Al replacing Zn, plus added H, near the interface of an amorphous HfO2 layer on amorphous InGaZn4O7, 6.8 Å into the amorphous InGaZn4O7 from interface 1 by HISS (remark: one site in one model; shallow levels aren't counted) → charge state stable throughout the band gap of amorphous InGaZn4O7 2 e
Al-site Ga near the a-Al2O3/a-InGaZn4O7 interface, 0.9 Å into the amorphous Al2O3 from interface 1, at a site bonded to 4 O by HISS (remark: one site in one model; shallow levels aren't counted) → charge state stable throughout the band gap of amorphous InGaZn4O7 0.00 e